Calculated properties

At the DFT-PBEsol level, Ti3HfMn4 (Fmmm) (on the lattice of Ti3TaMn4) shows a mean nearest-neighbour distance of 2.546 Å and an average distance from the Hf site to its 8 nearest neighbors of 2.575 Å.